Crystal & Space group & Functional & Result \\
\hline
monoclinic AgVTeO$_{5}$ & P2$_{1}$/c, #14 & r2SCAN & electron mass (at 7° from the normal to the ab plane) 2.0 m_e; electron mass (at 7° from a) 7.9 m_e; electron mass (along b) 12 m_e \\
TiNi4Pt & F-43m & r2SCAN & states at the Fermi level 0.71 per eV per atom \\
orthorhombic La$_{3}$Cu$_{2}$Si$_{3}$ & Cmcm, #63 & r2SCAN & resistivity times mean free path along worst axis 45.8 ×10⁻¹⁶ Ω m² \\
Y4AuTe2Se & P2/m & r²SCAN+rVV10 & mean Bader charge (Y) 1.73 e; mean Bader charge (Au) -2.37 e; mean Bader charge (Te) -1.47 e; mean Bader charge (Se) -1.60 e \\
orthorhombic HoAgZrS$_{4}$ & Imma, #74 & r²SCAN shifted to the HSE06 gap & refractive index at long wavelengths 2.68; electronic permittivity 7.16; refractive index at 589 nm 2.99; birefringence at long wavelengths 0.058; birefringence at 589 nm 0.047; onset of direct absorption at 1 per μm 1.69 eV \\
K2Be2SnF8 & R-3m & r2SCAN & electron mass (in the ab plane) 1.3 m_e; electron mass (along c) 2.2 m_e \\
monoclinic NaCuBr$_{4}$ & P2$_{1}$/c, #14 & HSE06 & calculated band gap 0.94 eV \\
monoclinic KLiCo$_{2}$Cl$_{6}$ & C2/c, #15 & r²SCAN+U+rVV10 & field gradient Vzz (K) 0.70 ×10²¹ V/m²; field gradient's asymmetry (K) 0.25; quadrupole coupling size (K) 1.02 MHz; highest NQR line (K) 0.515 MHz; field gradient Vzz (Li) 0.111 ×10²¹ V/m²; field gradient's asymmetry (Li) 0.85 \\